Computed values

Formula	Functional	Largest atomic moment [μB]	Magnetisation [T]	Lead of parallel spins over the best other order [meV per magnetic atom]
brandtite (Ca2Mn(AsO4)2·2H2O)	r2SCAN+U+rVV10	4.25	0.00	-2